Computed values

formula  symmetry  system  theory  remark  result
bare Mo(110)  -  I atom (bonded to 3 Mo of the surface) of reacted HI (split into I (on Mo) and H (on Mo)), coverage 0.89 per nm²  r2SCAN on r2SCAN+rVV10 geometries  other products may be lower  Q_Bader of I (ground state) -0.44 e; Q_Bader of I (final state, incl. core-hole charge) -0.08 e; gain in QTAIM electron population of the adsorbate due to the core hole (exaggerates the charge transfer) 0.64
clean Cu(111)  -  I atom (bonded to Zr, and to 3 Cu of the surface; one of 2 alike) of intact adsorbed ZrI4, adsorbed at a surface density of 1.14 × 10¹⁴ per cm²  r2SCAN on r2SCAN+rVV10 geometries  -  Q_Bader of I (ground state) -0.45 e; Q_Bader of I (final state, incl. core-hole charge) -0.02 e; gain in QTAIM electron population of the adsorbate due to the core hole (exaggerates the charge transfer) 0.73
cubic ZnSe  F-43m  I substituting for Se at the (111) coherent twin boundary, rotational twin, charge state +1  r2SCAN meta-GGA  -  Bader charge of I at the site nearest the fault plane -0.45 e; distance between iodine and its closest atom, for I on the site nearest the fault plane 2.788 Å; iodine Bader net charge away from the fault (bulk-like site) -0.44 e; nearest-neighbor distance of I far from the fault 2.786 Å
clean α-Al2O3(0001) slab  -  I atom (bonded to Si, and to Al of the surface) of intact adsorbed SiH2I2, adsorbed at a surface density of 0.73 × 10¹⁴ per cm²  r2SCAN on r2SCAN+rVV10 geometries  at best metastable, as a reacted form is lower  Q_Bader of I (ground state) -0.52 e; Q_Bader of I (final state, incl. core-hole charge) 0.10 e; gain in QTAIM electron population of the adsorbate due to the core hole (exaggerates the charge transfer) 0.20
tetragonal Al2Cu  I4/mcm  I bound to the Al vacancy, I coordination: 4 Cu + 11 Al  r2SCAN meta-GGA  -  QTAIM atomic charge q(I) -0.63 e; Bader atomic volume of iodine 25.4 Å³
clean Si(100)-p(2×2) surface with asymmetric dimers  -  I atom (in I3Ti; bonded to Ti) of reacted TiI4 (split into I3Ti (on Si) and I (on Si)), adsorbed at a surface density of 0.85 × 10¹⁴ per cm²  r2SCAN on r2SCAN+rVV10 geometries  other products may be lower  Q_Bader of I (ground state) -0.40 e